| compound | space group | functional | result | measured |
|---|---|---|---|---|
| LiPbF3 | Imma | PBE | theoretical density 7.04 g/cm³; energy above the lowest-energy combination of other phases 46 meV/atom; cohesive energy (E_coh) 4.16 eV per atom | - |
| SrTaSbO6 | P312 | r²SCAN | theoretical density 6.17 g/cm³; cohesive energy (E_coh) 5.89 eV per atom | - |
| CoPt2Hf3Se12 | P-31m | r²SCAN+rVV10 | theoretical density 7.94 g/cm³; energy above the lowest-energy combination of other phases 34 meV/atom; cohesive energy (E_coh) 4.82 eV per atom; electronic DOS g(EF) 0.22 per eV per atom | - |
| Ti2B5 | R-3m | r²SCAN | theoretical density 4.36 g/cm³; energy above the lowest-energy combination of other phases 405 meV/atom; cohesive energy (E_coh) 6.31 eV per atom; electronic DOS g(EF) 0.23 per eV per atom | Ti2B5 (hexagonal, P63/mmc): density 4.63 g/cm³ (theoretical density) |
| KNi2Te3 | P-3m1 | r²SCAN | theoretical density 5.27 g/cm³; energy above the lowest-energy combination of other phases 29 meV/atom; cohesive energy (E_coh) 3.27 eV per atom | - |
| ThCo2Ni3 | P6/mmm | r²SCAN | theoretical density 10.43 g/cm³; energy above the lowest-energy combination of other phases 19 meV/atom; cohesive energy (E_coh) 5.13 eV per atom; electronic DOS g(EF) 0.70 per eV per atom | - |
| PbHfF7 | P1 | r²SCAN | theoretical density 6.30 g/cm³ | - |
| LaScSb | I4/mmm | r²SCAN+rVV10 | theoretical density 5.91 g/cm³; energy above the lowest-energy combination of other phases -33 meV/atom; cohesive energy (E_coh) 4.79 eV per atom | - |
| NaPdBr3 | R-3 | r²SCAN+rVV10 | theoretical density 4.67 g/cm³; energy above the lowest-energy combination of other phases 92 meV/atom; cohesive energy (E_coh) 2.87 eV per atom | - |
| MnNbBr6 | R-3 | r²SCAN+U+rVV10 | theoretical density 4.76 g/cm³; energy above the lowest-energy combination of other phases 83 meV/atom | - |
| K4Si5 | I4 | r²SCAN | theoretical density 1.71 g/cm³; energy above the lowest-energy combination of other phases 81 meV/atom; cohesive energy (E_coh) 3.02 eV per atom | - |
| WCoB2 | Pnma | r²SCAN | theoretical density 12.20 g/cm³; cohesive energy (E_coh) 6.56 eV per atom; electronic DOS g(EF) 0.49 per eV per atom | - |